harmonic transition-state theory on optB88-vdW//rev-vdW-DF2 gives the reaction RuCl* → Ru* + Cl* on Ru/Si-terminated CsCl-type RuSi(110) precovered with 14.4 Si per nm² (lateral cell area: 0.97 nm²) (remark: the same calculation in rev-vdW-DF2 missed its lab check on clean surfaces' barriers; an adsorbed state may be short-lived; the surface itself rearranges) a log10 of the forward rate constant in s⁻¹ (200 °C) of 12.1, a log10 of the forward rate constant in s⁻¹ (300 °C) of 12.2 and a log10 of the forward rate constant in s⁻¹ (400 °C) of 12.2.

LAK on r²SCAN geometries predicts that an O atom (bonded to 1 Ga and 3 Zn; 3.12 Å from the defect) at an O vacancy holding one H (charge +1; as H on metal; the missing O was bonded to 2 Ga and 1 Zn; nearest metals Ga at 1.7 Å, Ga at 1.7 Å, Zn at 2.6 Å, Ga at 3.5 Å and Zn at 3.5 Å) in amorphous mixed oxide of indium, gallium and zinc in the atomic proportions 2:3:1 (remark: such values missed their lab check; a learned potential made the glass; includes a lasting rearrangement of the glass) has a quadrupole coupling C_Q of ¹⁷O of 2.40 MHz.

r²SCAN+rVV10 predicts that CO adsorbed on Cl-terminated Ge(111), with one Cl on each top Ge atom (intact molecule, surface coverage 0.80 nm^-2) has a net Bader charge on the adsorbate of 0.00 e and a vacuum level shift on adsorption of 0.00 eV.

DFT-PBEsol gives Pt randomly substituted for W in W (#229) (12.0 defects per 100 lattice sites) a density of states at the Fermi level of 0.64 states/(eV atom).